Calculated properties

Q: What does r2SCAN+U give for rhombohedral zinc tungsten oxide Zn₂W₃O₈ (R3m)?
A: The magnetic moment is 0.00 μB per atom.